| formula | space group | case | functional | remark | result |
|---|---|---|---|---|---|
| t-phase Hf0.5Zr0.5O2 (P42/nmc) with 12.5% Y (cation-site basis) and 3.12% compensating O vacancies (O-site basis) | - | coherent with the (001) plane of the polar phase at 0% biaxial strain, in its own most stable orientation, one SQS supercell (Hf14Zr14Y4O62) | LDA | not checked against measurements; the tetragonal cell is distorted, and is tetragonal only on average | calculated energy band gap (counting any defect levels) 3.9 eV |
| cyclic adsorbate cyclo[CH2CH2CHCHCH] on a Ru(0001) slab | - | - | rev-vdW-DF2 | this method missed its lab check | E_f (vs. CH4(g), H2(g)) 3.50 eV |
| Ir | Fm-3m | free-standing 0.67 nm thick (111) film, 3 atomic layers, with 7.8 O atoms/nm² adsorbed in an ordered layer on the top face, 300 K, current along [1-21] | r2SCAN | not checked against measurements; magnetic here, unlike the bulk, perhaps spuriously; functionals differ widely on its moments | ballistic conductance per unit width at E − E_F = -0.2 eV 13.0 G₀/nm; ballistic conductance per unit width at E − E_F = -0.1 eV 13.5 G₀/nm; ballistic conductance per unit width at E − E_F = +0.1 eV 12.5 G₀/nm; ballistic conductance per unit width at E − E_F = +0.2 eV 12.5 G₀/nm |
| isolated Cu adatom on Cu(111) with 0.25 ML of Al substituted into the surface layer | - | - | r²SCAN+rVV10 | this method missed its lab check on metal adatoms; the added element's arrangement is assumed | adatom adsorption energy, E_ads = E(slab+atom) − E(slab) − E(atom) -3.188 eV |
| amorphous HfO2 surface with an OH density of 6.7 nm⁻² | - | reaction O-H* + HfCp(NMe2)3 → O-Hf(C5H5)(NMe2)2* + HNMe2 (HfCp(NMe2)3 = (cyclopentadienyl)tris(dimethylamido)hafnium) at a full inhibitor layer of acetylacetone (enol) (bound by Hacac + OH* → C5H7O2* + H2O; 3.3 per nm²), supercell area 1.19 nm², p_gas = 10 Pa | transition-state theory on r²SCAN+rVV10 | not checked against measurements; a higher saddle may lie on the way; a surface atom is drawn up, over an unknown barrier; an unconfirmed saddle; one patch of a glass that a learned potential made; with estimated vibrations | Arrhenius activation energy of the reaction from the adsorbed state at 250 °C 2.34 eV; log10 of the frequency factor for reaction of the adsorbed molecule in s⁻¹ at 250 °C 8.1; log10 of the rate constant from the adsorbed state in s⁻¹ at 250 °C -14.5; log10 of the reverse rate constant in s⁻¹ at 250 °C 5.6; log10 of the fraction of impinging molecules that react at 250 °C -27.6 |
| hexagonal lanthanum oxide | - | interstitial boron atom | HSE06 | r2SCAN misplaces the host's 4f levels; a lower state may be missing; the host's gap may be too narrow; this method missed its lab check | transition level ε(+3/−1) measured from the VBM 4.08 eV; transition level ε(+3/−1) measured down from the CBM 1.19 eV; transition level ε(−1/−3) measured from the VBM 4.32 eV; transition level ε(−1/−3) measured down from the CBM 0.95 eV |
| orthorhombic Lu2ReC2 | Pnma, #62 | r2SCAN cell and atomic positions, with c > a > b | PBEsol | - | ballistic conductance per unit area across the (111) plane 0.313 ×10¹⁵ S/m² |
| gaseous SnCl3(OSiH3) | - | name: trichloro(siloxo)tin | ωB97M-V//ωB97X-D3(BJ) | - | Cl 3p character of the excess-electron orbital in the relaxed anion 44 %; Sn 5s character of the excess-electron orbital in the relaxed anion 33 %; Sn 5p character of the excess-electron orbital in the relaxed anion 15 %; root-mean-square radius of the excess electron's orbital at the optimized anion geometry 2.3 Å |
| amorphous SiO2 surface with an OH density of 4.1 nm⁻² | - | reaction [C6H4N3]* + Hf(NMe2)4 → NMe2* + [C6H4N3]Hf(NMe2)3 (Hf(NMe2)4 = tetrakis(dimethylamido)hafnium) at a full inhibitor layer of benzotriazole (bound by benzotriazole + OH* → C6H4N3* + H2O; 2.1 per nm²), supercell area 1.45 nm², p_gas = 10 Pa | transition-state theory on HSE06-D3(BJ)//r²SCAN+rVV10 | not checked against measurements; an unconfirmed saddle; one patch of a glass that a learned potential made; the slab has a lower form; with estimated vibrations | log10 of the net turnover frequency in s⁻¹ at 150 °C, neglecting competing reactions -6.5; log10 of the net turnover frequency in s⁻¹ at 250 °C, neglecting competing reactions -6.2; log10 of the net turnover frequency in s⁻¹ at 350 °C, neglecting competing reactions -5.9 |
| amorphous InGaZnO4 | - | In atom (bonded to 4 O; to 5 O without the defect; 2.46 Å from the defect) at an O vacancy (charge +2; the missing O was bonded to 2 In and 1 Ga; nearest metals Ga at 2.1 Å, In at 2.5 Å, In at 2.5 Å, Ga at 2.6 Å and Ga at 3.3 Å) | LAK on r²SCAN geometries | such values missed their lab check, which had only other elements; a learned potential made the glass | C_Q(¹¹⁵In) -171 MHz |
| gaseous SeI2⁻ | - | doublet, anion of: selenium diiodide | ωB97X-D3(BJ) | - | harmonic normal-mode frequency no. 1 of 3 counted from the lowest 53 1/cm; harmonic normal-mode frequency no. 2 of 3 counted from the lowest 122 1/cm; harmonic normal-mode frequency no. 3 of 3 counted from the lowest 158 1/cm |
| interstitial O in amorphous In-Ga-Zn oxide (In:Ga:Zn = 4:1:1) | - | at a site where it rests at charge 0 as a peroxide ion, with O bonded to In at 2.10 Å, In at 2.37 Å, and O bonded to In at 2.23 Å, In at 2.28 Å, Fermi level at the conduction band minimum, against ½O2 | r2SCAN | a learned potential made the glass; not checked against measurements, and a related check on crystals missed; a single hole may be bound too weakly; one site in one model; a lower form of another sort isn't counted | formation energy in charge state -1 -0.05 eV |
| F on O's site in amorphous In-Ga-Zn oxide (In:Ga:Zn = 3:2:1) | - | at an O site originally bonded to Ga at 1.82 Å, Zn at 1.88 Å, In at 2.14 Å | r2SCAN | a learned potential made the glass; not checked against measurements; one site in one model; in a larger cell the conduction band may take its electrons | transition level ε(+1/−1) measured down from the CBM -1.02 eV |
| β-Si3N4(0001) (6.0 NH2/nm², 6.0 NH/nm²) | - | N atom (bonded to 2 C and Al; accepting an H bond from N; one of 3 alike) of intact adsorbed Al(NMe2)3, adsorption density 0.67 nm⁻² | r²SCAN+rVV10 | - | N–C bond length 1.45 Å; N–Al bond length 1.84 Å; H-to-acceptor distance in the hydrogen bond received from nitrogen 2.24 Å; perpendicular height above the outermost heavy atom of the adsorbate-free substrate 2.3 Å |
| HCl/MgO(100) (0.7 molecules nm⁻² adsorbed on the clean surface) | - | A = 1.41 nm² per surface cell | HSE06//r²SCAN+rVV10 | - | surface-modification-induced change in vacuum level relative to the electrostatic potential at the slab center 0.92 eV |
| wurtzite BeO | P63mc | Mo on Be's site | DD-RSH-CAM | less sure for a partly filled d or f shell; the host's gap may be too wide | transition level ε(0/−1) measured from the VBM 8.20 eV; transition level ε(0/−1) measured down from the CBM 3.48 eV; transition level ε(−1/−3) measured from the VBM 10.10 eV; transition level ε(−1/−3) measured down from the CBM 1.57 eV |
| the gas-phase reaction ScCp3 → ScCp2 + Cp | - | - | a collision-limit estimate on ωB97M-V//PBE0-D3(BJ) with Lindemann falloff | not checked against measurements | log10 of the upper-bound rate coefficient in s⁻¹ (300 °C, 100 Pa N2 buffer gas) -5.1 |
| reaction Rh(C2H4)2Cp(g) + 20 O3(g) → Rh(s) + 9 CO2(g) + 9/2 H2(g) + 20 O2(g) + 2 H2O(g) | - | - | RPBE//rev-vdW-DF2 | this method missed its lab check, putting depositions too far uphill | electronic energy of reaction -70.00 eV; ΔG_rxn (200 °C, each gas at 1 bar) -79.84 eV; ΔG_rxn (300 °C, each gas at 1 bar) -81.81 eV; ΔG_rxn (400 °C, each gas at 1 bar) -83.75 eV |
| electron-impact ion-pair formation from gas-phase GeH2(NH3) producing GeH2⁻ and NH3⁺ | - | - | B2GP-PLYP-D3(BJ)//ωB97X-D3(BJ) | not checked against measurements | thermodynamic threshold (T = 0 K) 9.94 eV |
| ZrO2(-111) (monoclinic, hydroxylated, bridging OH at 4.5 nm⁻²) | - | F atom (bonded to Zr of the surface; F-surface Zr 2.20 Å) of reacted NF3 (split into NO (with O from the slab, with no bond to the surface) and 3 × F (on Zr)), adsorption density 0.75 nm⁻² | r²SCAN on r²SCAN+rVV10 geometries | other products may be lower | atoms-in-molecules (AIM) charge on F in the ground state -0.63 e |
| conversion of adsorbed BH3 and adsorbed chlorine into adsorbed BH2 and adsorbed HCl on Ni(111) | - | - | harmonic transition-state theory on r²SCAN+rVV10//rev-vdW-DF2 | the same calculation in rev-vdW-DF2 missed its lab check on barriers; probably too high; only an estimate, as no saddle converged | log10 k_fwd (s⁻¹ per site, unit coverages) at 200 °C -6.7; log10 k_fwd (s⁻¹ per site, unit coverages) at 300 °C -2.6; log10 k_fwd (s⁻¹ per site, unit coverages) at 400 °C 0.3; log10 k_b (s⁻¹ per site, unit coverages) at 300 °C 12.2 |
| Pca2₁ ZrO2 with 3.12% Sc on cation sites and 1.56% Cl on anion sites | - | zero stress, one Zr31ScO63Cl special quasirandom structure (SQS) | PBEsol | - | mean static relative permittivity at constant strain 26.6; clamped static relative permittivity along a (long axis) 22.9; static dielectric constant along b at fixed strain 28.8; ε_c at fixed strain (static, polar axis) 28.1 |
| Rh 3-atom cluster supported on TiN(111) with a complete NH layer occupying the next layer of N sites | - | prior to any reaction with the substrate | RPBE | the same calculation in r2SCAN+rVV10 missed its lab check; rests on an intact structure that is metastable against reacting with the surface; an idealized termination | energy of the heaped or upright form less the flat-lying form -0.86 eV |
| gas-phase dissociative electron attachment e⁻ + MgH(OMe) → MgH⁻ + OCH3 | - | - | PBE0-D3(BJ)//ωB97X-D3(BJ) | not checked against measurements | thermodynamic threshold (T = 0 K) 3.07 eV |